{"formula": "Cs2UO4", "sg": "I4/mmm", "xc": "DFT-HSE06", "calculated smallest direct gap [eV]": 3.81}
{"formula": "Hf3CoGe3", "sg": "C2/m", "case": "(20-1) surface plane, spin-unpolarized", "xc": "DFT-r2SCAN", "work function [eV]": 3.5}